Q: What does r²SCAN+rVV10 give for V3AlH (Pm-3m)?
A: The net spin moment is 0.0 μB/atom.

Task: estimate the r2SCAN meta-GGA result for Zr6Nb2C7 (Fm-3m).
Answer: net spin moment 0.0 μB/atom

Task: estimate the r²SCAN+rVV10 result for montroydite (mercury monoxide).
Answer: net spin moment 0.0 μB/atom

Q: What does DFT (PBEsol) give for Na6CdS4 (P6_3mc)?
A: The net spin moment is 0.0 μB/atom.

Q: What does r2SCAN meta-GGA give for Sc2O2Te (P-3m1)?
A: The net spin moment is 0.0 μB/atom.

Task: estimate the DFT (PBE) result for LaZr2Mo6 (P-3m1).
Answer: net spin moment 0.0 μB/atom

Task: estimate the r2SCAN meta-GGA result for PrNiAs2 (I-4m2) (remark: 4f moments left out).
Answer: net spin moment 0.0 μB/atom

Task: estimate the r2SCAN meta-GGA result for NaZr3P4 (R-3m).
Answer: net spin moment 0.0 μB/atom

Task: estimate the r2SCAN meta-GGA result for orthorhombic perovskite strontium metaplumbate.
Answer: net spin moment 0.0 μB/atom

Task: estimate the r2SCAN meta-GGA result for PbTiF6 (R-3).
Answer: net spin moment 0.0 μB/atom

Task: estimate the r2SCAN meta-GGA result for CaAuPb (Pmmn).
Answer: net spin moment 0.0 μB/atom

Task: estimate the r²SCAN+D4 result for Hf2N2ICl (Pmmn).
Answer: net spin moment 0.0 μB/atom

Q: What does r2SCAN meta-GGA give for Hf2IrPt4Au (P-62m)?
A: The net spin moment is 0.0 μB/atom.

Q: What does r²SCAN+rVV10 give for CaLa4N4H (I4/m)?
A: The net spin moment is 0.0 μB/atom.

Q: What does DFT (PBE) give for ZrTe (zirconium monotelluride) (P-6m2)?
A: The net spin moment is 0.0 μB/atom.

Task: estimate the optB86b-vdW result for Pb2HgO2Cl2 (C2/m).
Answer: net spin moment 0.0 μB/atom